According to r²SCAN, InSe2O5F (C2221) has an electron DOS effective mass of 1.5 m0, an effective DOS N<sub>c</sub> (T = 300 K) of 4.6e+19 per cm³, a spacing of the two lowest CBs of 0.00 eV, an effective mass of a hole (m*<sub>h</sub>) of 3.8 m0, a hole density-of-states effective mass of 6.4 m0 and a valence-band effective DOS at 300 K of 4.1e+20 per cm³. At the r2SCAN+rVV10 level, DyNd2Tl3Te6 (#12) shows an electron DOS effective mass of 2.3 m0, an effective DOS N<sub>c</sub> (T = 300 K) of 8.7e+19 per cm³, a spacing of the two lowest CBs of 0.13 eV, an effective mass of a hole (m*<sub>h</sub>) of 0.22 m0, a hole density-of-states effective mass of 0.22 m0 and a valence-band effective DOS at 300 K of 2.5e+18 per cm³. At the r²SCAN level, monoclinic TlBeInF<sub>4</sub> (P2<sub>1</sub>/m, no. 11) shows an electron DOS effective mass of 2.1 m0, an effective DOS N<sub>c</sub> (T = 300 K) of 7.4e+19 per cm³, a spacing of the two lowest CBs of 0.27 eV, an effective mass of a hole (m*<sub>h</sub>) of 0.65 m0, a hole density-of-states effective mass of 1.2 m0 and a valence-band effective DOS at 300 K of 3.5e+19 per cm³. According to r2SCAN+rVV10, C15H12ClNO2 (C2) has an electron DOS effective mass of 4.6 m0, an effective DOS N<sub>c</sub> (T = 300 K) of 2.5e+20 per cm³, a spacing of the two lowest CBs of 0.01 eV, an effective mass of a hole (m*<sub>h</sub>) of 32 m0, a hole density-of-states effective mass of 13 m0 and a valence-band effective DOS at 300 K of 1.2e+21 per cm³. According to r²SCAN, monoclinic YMgB<sub>5</sub>O<sub>10</sub> (P2<sub>1</sub>/c, no. 14) has an electron DOS effective mass of 1.7 m0, an effective DOS N<sub>c</sub> (T = 300 K) of 5.6e+19 per cm³, a spacing of the two lowest CBs of 0.18 eV, an effective mass of a hole (m*<sub>h</sub>) of 15 m0, a hole density-of-states effective mass of 16 m0 and a valence-band effective DOS at 300 K of 1.6e+21 per cm³. According to r²SCAN, monoclinic LiHoO<sub>2</sub> (P2<sub>1</sub>/c, no. 14) has an electron DOS effective mass of 0.47 m0, an effective DOS N<sub>c</sub> (T = 300 K) of 8.1e+18 per cm³, a spacing of the two lowest CBs of 1.24 eV, an effective mass of a hole (m*<sub>h</sub>) of 1.6 m0, a hole density-of-states effective mass of 5.6 m0 and a valence-band effective DOS at 300 K of 3.4e+20 per cm³. At the r2SCAN+rVV10 level, orthorhombic YCuSnTe<sub>3</sub> (Pnma, no. 62) shows an electron DOS effective mass of 1.3 m0, an effective DOS N<sub>c</sub> (T = 300 K) of 3.6e+19 per cm³, a spacing of the two lowest CBs of 0.00 eV, an effective mass of a hole (m*<sub>h</sub>) of 0.59 m0, a hole density-of-states effective mass of 1.8 m0 and a valence-band effective DOS at 300 K of 5.8e+19 per cm³. According to r²SCAN, trigonal Rb<sub>3</sub>TlPu<sub>2</sub>O<sub>9</sub> (P-3m1, no. 164) has an electron DOS effective mass of 6.6 m0, an effective DOS N<sub>c</sub> (T = 300 K) of 4.3e+20 per cm³, an energy distance to the next-lowest conduction band with the same spin orientation of 0.00 eV, an effective mass of a hole (m*<sub>h</sub>) of 2.4 m0, a hole density-of-states effective mass of 3.2 m0 and a valence-band effective DOS at 300 K of 1.4e+20 per cm³. According to r²SCAN, NiC2N4H2 (Pnnm) has an electron DOS effective mass of 5.1 m0, an effective DOS N<sub>c</sub> (T = 300 K) of 2.9e+20 per cm³, an energy distance to the next-lowest conduction band with the same spin orientation of 0.00 eV, an energy separation to the opposite-spin conduction band minimum of 1.75 eV, an effective mass of a hole (m*<sub>h</sub>) of 1.9 m0 and a hole density-of-states effective mass of 2.0 m0. According to r²SCAN, tetragonal Li<sub>2</sub>CuSbS<sub>4</sub> (I-42m, no. 121) has an electron DOS effective mass of 0.83 m0, an effective DOS N<sub>c</sub> (T = 300 K) of 1.9e+19 per cm³, a spacing of the two lowest CBs of 1.15 eV, an effective mass of a hole (m*<sub>h</sub>) of 1.5 m0, a hole density-of-states effective mass of 3.2 m0 and a valence-band effective DOS at 300 K of 1.4e+20 per cm³. According to r²SCAN, monoclinic CaRhF<sub>6</sub> (C2/m, no. 12) has an electron DOS effective mass of 36 m0, an effective DOS N<sub>c</sub> (T = 300 K) of 5.4e+21 per cm³, an energy distance to the next-lowest conduction band with the same spin orientation of 2.16 eV, an effective mass of a hole (m*<sub>h</sub>) of 15 m0, a hole density-of-states effective mass of 12 m0 and a valence-band effective DOS at 300 K of 1e+21 per cm³. According to r2SCAN+rVV10, triclinic C<sub>13</sub>H<sub>12</sub>CrO<sub>5</sub> (P-1, no. 2) has an electron DOS effective mass of 9.2 m0, an effective DOS N<sub>c</sub> (T = 300 K) of 7e+20 per cm³, a spacing of the two lowest CBs of 0.00 eV, a hole density-of-states effective mass of 31 m0, a valence-band effective DOS at 300 K of 4.3e+21 per cm³ and a splitting of the top two valence bands of 0.00 eV. At the r²SCAN level, triclinic AsP<sub>2</sub>O<sub>7</sub> (P1, no. 1) shows an electron DOS effective mass of 6.8 m0, an effective DOS N<sub>c</sub> (T = 300 K) of 4.4e+20 per cm³, a spacing of the two lowest CBs of 2.00 eV, an effective mass of a hole (m*<sub>h</sub>) of 5.0 m0, a hole density-of-states effective mass of 7.3 m0 and a valence-band effective DOS at 300 K of 4.9e+20 per cm³. At the r²SCAN level, hexagonal ZnS (P6<sub>3</sub>mc, no. 186) shows an electron DOS effective mass of 0.20 m0, an effective DOS N<sub>c</sub> (T = 300 K) of 2.2e+18 per cm³, a spacing of the two lowest CBs of 0.00 eV, an effective mass of a hole (m*<sub>h</sub>) of 1.3 m0, a hole density-of-states effective mass of 2.0 m0 and a valence-band effective DOS at 300 K of 7e+19 per cm³. Experimentally, ZnS (wurtzite, P63mc) has a hole mass of 0.6 m_e. At the r²SCAN level, Cu2CeNa2Se4 (#12) shows an electron DOS effective mass of 30 m0, an effective DOS N<sub>c</sub> (T = 300 K) of 4.1e+21 per cm³, a spacing of the two lowest CBs of 0.00 eV, an effective mass of a hole (m*<sub>h</sub>) of 1.1 m0, a hole density-of-states effective mass of 3.4 m0 and a valence-band effective DOS at 300 K of 1.6e+20 per cm³. At the r²SCAN level, monoclinic Pr<sub>5</sub>O<sub>4</sub>(TeO<sub>3</sub>)<sub>2</sub>Br<sub>3</sub> (C2/m, no. 12) shows an electron DOS effective mass of 2.4 m0, an effective DOS N<sub>c</sub> (T = 300 K) of 9.6e+19 per cm³, a spacing of the two lowest CBs of 0.55 eV, an effective mass of a hole (m*<sub>h</sub>) of 2.7 m0, a hole density-of-states effective mass of 7.3 m0 and a valence-band effective DOS at 300 K of 5e+20 per cm³. At the r2SCAN+U level, ZnMn3O7 (R-3) shows an electron DOS effective mass of 3.2 m0, an effective DOS N<sub>c</sub> (T = 300 K) of 1.4e+20 per cm³, an energy distance to the next-lowest conduction band with the same spin orientation of 0.07 eV, an energy separation to the opposite-spin conduction band minimum of 0.64 eV, an effective mass of a hole (m*<sub>h</sub>) of 8.8 m0 and a hole density-of-states effective mass of 8.1 m0. At the r2SCAN+U level, tetragonal Li<sub>2</sub>WF<sub>6</sub> (P4<sub>2</sub>/mnm, no. 136) shows an electron DOS effective mass of 14 m0, an effective DOS N<sub>c</sub> (T = 300 K) of 1.4e+21 per cm³, an energy distance to the next-lowest conduction band with the same spin orientation of 0.00 eV, an energy separation to the opposite-spin conduction band minimum of 0.98 eV, an effective mass of a hole (m*<sub>h</sub>) of 6.4 m0 and a hole density-of-states effective mass of 3.5 m0. At the r²SCAN level, cubic antiperovskite Ca<sub>3</sub>SbN shows an electron DOS effective mass of 0.53 m0, an effective DOS N<sub>c</sub> (T = 300 K) of 9.7e+18 per cm³, a spacing of the two lowest CBs of 0.00 eV, an effective mass of a hole (m*<sub>h</sub>) of 0.32 m0, a hole density-of-states effective mass of 0.61 m0 and a valence-band effective DOS at 300 K of 1.2e+19 per cm³. According to r2SCAN+rVV10, tetragonal AgTlAt<sub>2</sub> (I4/mcm, no. 140) has an electron DOS effective mass of 0.36 m0, an effective DOS N<sub>c</sub> (T = 300 K) of 5.4e+18 per cm³, a spacing of the two lowest CBs of 1.16 eV, an effective mass of a hole (m*<sub>h</sub>) of 0.84 m0, a hole density-of-states effective mass of 0.73 m0 and a valence-band effective DOS at 300 K of 1.6e+19 per cm³. According to r2SCAN+rVV10, triclinic C<sub>24</sub>H<sub>42</sub>Br<sub>2</sub>N<sub>2</sub>S<sub>2</sub>Si<sub>2</sub> (P-1, no. 2) has an electron DOS effective mass of 6.5 m0, an effective DOS N<sub>c</sub> (T = 300 K) of 4.2e+20 per cm³, a spacing of the two lowest CBs of 0.89 eV, an effective mass of a hole (m*<sub>h</sub>) of 34 m0, a hole density-of-states effective mass of 12 m0 and a valence-band effective DOS at 300 K of 1e+21 per cm³. According to r2SCAN+rVV10, monoclinic Rb<sub>3</sub>SmBi<sub>2</sub>Te<sub>6</sub> (C2/m, no. 12) has an electron DOS effective mass of 0.82 m0, an effective DOS N<sub>c</sub> (T = 300 K) of 1.9e+19 per cm³, a spacing of the two lowest CBs of 0.36 eV, an effective mass of a hole (m*<sub>h</sub>) of 1.2 m0, a hole density-of-states effective mass of 6.1 m0 and a valence-band effective DOS at 300 K of 3.8e+20 per cm³. At the r2SCAN+rVV10 level, monoclinic C<sub>10</sub>H<sub>10</sub>N<sub>2</sub> (P2<sub>1</sub>, no. 4) shows an electron DOS effective mass of 12 m0, an effective DOS N<sub>c</sub> (T = 300 K) of 1e+21 per cm³, a spacing of the two lowest CBs of 0.00 eV, an effective mass of a hole (m*<sub>h</sub>) of 9.5 m0, a hole density-of-states effective mass of 11 m0 and a valence-band effective DOS at 300 K of 8.8e+20 per cm³. At the r2SCAN+rVV10 level, monoclinic C<sub>13</sub>H<sub>15</sub>NO<sub>3</sub> (Cc, no. 9) shows an electron DOS effective mass of 15 m0, an effective DOS N<sub>c</sub> (T = 300 K) of 1.5e+21 per cm³, a spacing of the two lowest CBs of 0.00 eV, an effective mass of a hole (m*<sub>h</sub>) of 34 m0, a hole density-of-states effective mass of 14 m0 and a valence-band effective DOS at 300 K of 1.3e+21 per cm³.